{"formula": "RbInThBr6", "sg": "P-31c", "xc": "DFT (r2SCAN)", "r2SCAN band gap without spin-orbit coupling [eV]": 3.43}
{"formula": "Ca2Pd2Ga3", "sg": "C2/m", "xc": "DFT (r2SCAN)", "calcium 3d density of states at the Fermi energy per eV per calcium atom": 0.27, "palladium 4d density of states at the Fermi energy per eV per palladium atom": 0.15, "gallium 4s density of states at the Fermi energy per eV per gallium atom": 0.040, "gallium 4p density of states at the Fermi energy per eV per gallium atom": 0.40}
{"formula": "Pt2GaSn", "sg": "P-6m2", "xc": "DFT (r2SCAN)", "platinum 5d density of states at the Fermi energy per eV per platinum atom": 0.19, "gallium 4s density of states at the Fermi energy per eV per gallium atom": 0.067, "gallium 4p density of states at the Fermi energy per eV per gallium atom": 0.33, "tin 5s density of states at the Fermi energy per eV per tin atom": 0.065, "tin 5p density of states at the Fermi energy per eV per tin atom": 0.39}
{"formula": "C54 TiGe2", "sg": "Fddd", "xc": "DFT (r2SCAN)", "rigidity modulus [GPa]": 91.6, "Young modulus [GPa]": 220, "Poisson ratio": 0.20, "ρ [g/cc]": 6.75, "bulk modulus B [GPa]": 119, "universal anisotropy index A^U": 0.30, "experiment": "density = 6.69 g/cm³ (TiSi2 type, X-ray)"}
{"formula": "Fr2CuMnCl6", "sg": "I4/mmm", "xc": "r2SCAN+U+rVV10", "DOS effective mass m_d* of the conduction band [m_e]": 2.9, "effective density of states for electrons at T = 300 K [per cm³]": 1.3e+20, "energy difference from the first conduction band to the next with the same spin [eV]": 3.70, "exchange splitting between the conduction band minima of the two spin channels [eV]": 3.00, "hole effective mass m_p* [m_e]": 0.96, "m_dh* [m_e]": 1.6}
{"formula": "CaRhSi2", "sg": "Pnma", "xc": "DFT (r2SCAN)", "minimum rhodium–silicon bond distance d_min [Å]": 2.34, "minimum calcium–silicon bond distance d_min [Å]": 3.02}
{"formula": "Y4CSe3", "sg": "I4/mmm", "xc": "DFT (r2SCAN)", "real part of the dielectric constant at a wavelength of 633 nm": 3.9, "absorptive part ε_2 of the complex permittivity for 633 nm light": 3.3}
{"formula": "In2Nb3F9", "sg": "C2/m", "xc": "r2SCAN shifted to the HSE06 gap", "theoretical absorption onset energy minus bandgap [eV]": 0.02, "photon energy at which the direct absorption coefficient reaches 10 μm⁻¹ [eV]": 2.09, "α_dir(589 nm) [per μm]": 25, "ideal PCE at 0.5 μm absorber thickness (direct transitions only) [%]": 12.3}